{"formula": "rhombohedral CuIrMg2O6", "sg": "R3", "xc": "optPBE-vdW", "remark": "doubtful: it includes the strain energy of another functional's geometry", "ΔEf [eV atom⁻¹]": -1.64}
{"formula": "Pb2LaTaO6", "sg": "C2/m", "xc": "DFT-PBEsol", "ΔEf [eV atom⁻¹]": -2.38}
{"formula": "hexagonal Ga5Ba5Ge", "sg": "P-6m2", "xc": "PET-OMAD-S (machine-learned potential)", "ΔEf [eV atom⁻¹]": -0.48}
{"formula": "rhombohedral SnInAlMgO6", "sg": "R3", "xc": "MACE-MPA-0 (machine-learned potential)", "ΔEf [eV atom⁻¹]": -2.31}
{"formula": "rhombohedral Pb2GeBr6", "sg": "R-3m", "xc": "DFT-HSE06", "remark": "doubtful: it includes the strain energy of another functional's geometry", "ΔEf [eV atom⁻¹]": -0.87}
{"formula": "monoclinic SnAlCo4Zr4", "sg": "C2/m", "xc": "r2SCAN-L", "remark": "doubtful: it includes the strain energy of another functional's geometry", "ΔEf [eV atom⁻¹]": -0.39}
{"formula": "monoclinic Cu2Cd3Ca2", "sg": "C2/m", "xc": "PET-OMat-S (machine-learned potential)", "ΔEf [eV atom⁻¹]": -0.23}
{"formula": "tetragonal In3Au12Fe", "sg": "P4/mmm", "xc": "DFT-HSE06", "remark": "doubtful: it includes the strain energy of another functional's geometry", "ΔEf [eV atom⁻¹]": -0.09}
{"formula": "orthorhombic Cu2Ni2Ru", "sg": "Imm2", "xc": "DFT-PBEsol", "ΔEf [eV atom⁻¹]": 0.14}
{"formula": "La3AsOS2", "sg": "C2/m", "xc": "DFT-r2SCAN", "ΔEf [eV atom⁻¹]": -2.54}
{"formula": "tetragonal SnHfPb2O6", "sg": "P4/mmm", "xc": "RPA@r2SCAN", "ΔEf [eV atom⁻¹]": -2.17}
{"formula": "W2CrSe4Te2", "sg": "P3m1", "xc": "DFT-r2SCAN", "remark": "doubtful: it includes the strain energy of another functional's geometry", "ΔEf [eV atom⁻¹]": -0.39}
{"formula": "monoclinic CaSr2BaTe4", "sg": "P2/m", "xc": "WC", "ΔEf [eV atom⁻¹]": -1.80}
{"formula": "orthorhombic RuBaN3", "sg": "Pmc21", "xc": "TPSS", "remark": "doubtful: it includes the strain energy of another functional's geometry", "ΔEf [eV atom⁻¹]": -0.18}
{"formula": "Ta4Pd", "sg": "I4/m", "xc": "RPA@r2SCAN", "ΔEf [eV atom⁻¹]": -0.10}
{"formula": "tetragonal UNI", "sg": "P4/nmm", "xc": "rev-vdW-DF2", "ΔEf [eV atom⁻¹]": -1.53}
{"formula": "orthorhombic CuPd2Sb", "sg": "Immm", "xc": "PET-OMat-S (machine-learned potential)", "remark": "doubtful", "ΔEf [eV atom⁻¹]": -0.31}
{"formula": "TaOBr3", "sg": "Aem2", "xc": "rev-vdW-DF2", "ΔEf [eV atom⁻¹]": -1.65}
{"formula": "orthorhombic ErSBr", "sg": "Pmmn", "xc": "r2SCAN+D3(BJ)", "ΔEf [eV atom⁻¹]": -2.39}
{"formula": "tetragonal BiCu2Ca2Sb", "sg": "P-4m2", "xc": "BEEF-vdW", "ΔEf [eV atom⁻¹]": -0.53}
{"formula": "tetragonal In2CoS4", "sg": "I-4", "xc": "vdW-DF2", "remark": "doubtful: it includes the strain energy of another functional's geometry", "ΔEf [eV atom⁻¹]": -0.61}
{"formula": "Na2GeI4", "sg": "I4/mmm", "xc": "WC", "remark": "doubtful: it includes the strain energy of another functional's geometry", "ΔEf [eV atom⁻¹]": -0.90}
{"formula": "orthorhombic V2ZrC2", "sg": "Immm", "xc": "rVV10", "ΔEf [eV atom⁻¹]": -0.62}
{"formula": "monoclinic Al3GaInY2Sb7", "sg": "Cm", "xc": "PET-OMat-S+D3(BJ) (machine-learned potential)", "ΔEf [eV atom⁻¹]": -0.19}